Cu10Te4S13 [Cm], self-trapped hole by DFT-r2SCAN (remark: no self-trapped carrier was found) → self-trapping energy 0.00 eV
HfI4 [C2/c], self-trapped hole by r2SCAN+rVV10 → self-trapping energy 0.23 eV, energy level above the valence band maximum 1.09 eV, lattice distortion energy 0.86 eV
BiMgBaF [P4/nmm], self-trapped electron polaron by r2SCAN+rVV10 (remark: no self-trapped carrier was found) → self-trapping energy 0.00 eV
HfP₂S₆ [Fdd2], self-trapped electron polaron by r2SCAN+rVV10 → self-trapping energy 0.19 eV, energy level below the conduction band minimum 1.26 eV, lattice distortion energy 1.07 eV
GaBa₂GeN [P2₁/m], self-trapped electron polaron by r2SCAN+rVV10 (remark: no self-trapped carrier was found) → self-trapping energy 0.00 eV
Ag2Zn3F8 [C2/m], self-trapped electron by DFT-r2SCAN (remark: no self-trapped carrier was found) → self-trapping energy 0.00 eV
TlBiS₂ (thallium bismuth sulfide) [R3̄m], small hole polaron by r2SCAN+rVV10 (remark: no self-trapped carrier was found) → self-trapping energy 0.00 eV
antifluorite dimagnesium carbide, small hole polaron by DFT-r2SCAN (remark: no self-trapped carrier was found) → self-trapping energy 0.00 eV